DFT results

## Cu₂Au₂Ag (C2/c)
PET-OMat-S (machine-learned potential) results
remark: without LO-TO splitting
maximum zone-center phonon frequency (no LO-TO splitting): 196 1/cm

## Cd₃ZnTeS₃ (Pmm2)
MACE-MPA-0 (machine-learned potential) results
transverse wave speed cT in a polycrystalline solid: 1.829 km s⁻¹
Debye temperature from elastic constants: 204.1 K